Calculated properties

- amorphous SiO2 with 4.1 OH per nm², carrying the product of O-H* + Mo(PhEt)2 → O-Mo(PhEt)(PhEt·H)*, reaction Mo(PhEt)(PhEt·H)* + H2 → MoH(PhEt)(PhEt·H)* + H* (with that H on an atom that held the fragment), surface cell area 1.45 nm², p = 10 Pa: transition-state theory on HSE06-D3(BJ)//r2SCAN+rVV10 (remark: not checked against measurements; a lower path may exist; a structure isn't fully relaxed; one patch of a glass that a learned potential made; the precursor's own reaction is doubtful; the saddle covers only part of the step; the slab has a lower form) Arrhenius activation energy E_a with the adsorbed state as initial state, T = 250 °C 1.04 eV, log10 k_fwd (k_fwd in s⁻¹, adsorbed reactant) at 250 °C 1.3, log10 of the forward turnover frequency in s⁻¹ at 250 °C, neglecting the reverse reaction -6.3
- amorphous Si3N4 with 4.3×10¹⁴ cm⁻² NH2 and 4.3×10¹⁴ cm⁻² NH, reaction N-H* + HfCl4 → N-HfCl3* + HCl at a full inhibitor layer of benzenethiol (bound by PhSH + NH2* → C6H5S* + NH3; 3.4 per nm²), surface cell area 1.16 nm², p = 10 Pa: transition-state theory on rev-vdW-DF2//r2SCAN+rVV10 (remark: not checked against measurements; its edge-sharing tetrahedra may be unusually reactive; one patch of a glass that a learned potential made; the slab has a lower form; with estimated vibrations) Arrhenius activation energy E_a with the adsorbed state as initial state, T = 250 °C 1.65 eV, log10 k_fwd (k_fwd in s⁻¹, adsorbed reactant) at 250 °C -5.1, log10 k_r (reverse reaction, k_r in s⁻¹) at 250 °C 12.3, log10 of the reactive sticking probability at 250 °C -18.8